| Crystal | Space group | System | Method | Remark | Defect formation energy [eV] |
|---|---|---|---|---|---|
| Sr10Bi4O3 | I4/mmm | neutral Bi-on-Sr antisite (site 2 of 4), 34-atom cell, from the pure elements | DFT-HSE06 | doubtful: it includes the strain energy of another functional's geometry | -0.73 |
| AlPSe3 | C2/m | neutral Se vacancy (next to 2 Al and 1 P), 30-atom cell, from the pure elements | PBEsol+D3 | doubtful: it includes the strain energy of another functional's geometry | 2.25 |
| TaNbNi | #69 | V_Ta⁰ defect, 36-atom cell, chemical potentials of the pure elements | DFT-HSE06 | doubtful: it includes the strain energy of another functional's geometry | 3.57 |
| AgInBi | #216 | V_Ag⁰ defect, 24-atom cell, chemical potentials of the pure elements | r2SCAN+D3(BJ)-ATM+SOC | - | 0.00 |
| La2Ni3GaGe4 | P-4m2 | neutral Ge-on-Ni antisite (4-fold site), 30-atom cell, from the pure elements | DFT-PBEsol | - | 0.55 |
| W3MoGe4Si4 | #99 | V_Ge⁰ defect (next to 1 Ge, 4 Si and 5 W), 48-atom cell, chemical potentials of the pure elements | DFT-HSE06 | doubtful: it includes the strain energy of another functional's geometry | 2.28 |
| VW3Se8 | #25 | v_W⁰ defect (site 1 of 3), 24-atom cell, chemical potentials of the pure elements | rev-vdW-DF2 | - | 3.34 |
| NbNiSn | #216 | Nb_i⁰ defect, 24-atom cell, chemical potentials of the pure elements | DFT (LDA) | - | 1.98 |
| ZrCu4Al8 | #71 | V_Al⁰ defect (site 3 of 4), 26-atom cell, chemical potentials of the pure elements | r2SCAN+SOC | doubtful: it includes the strain energy of another functional's geometry | 0.33 |
| Zr2S3 | C2/m | neutral Zr vacancy (site 3 of 3), 30-atom cell, S-rich | optB88-vdW | doubtful: it includes the strain energy of another functional's geometry | -1.79 |
| Ba2GeNAs | #11 | H_i⁰ defect, 40-atom cell, chemical potentials of the pure elements | DFT-r2SCAN | - | 0.21 |
| Pb5Sn3SSe7 | #6 | Se_Pb⁰ defect (site 2 of 5), 32-atom cell, chemical potentials of the pure elements | DFT-HSE06 | doubtful: it includes the strain energy of another functional's geometry | 2.05 |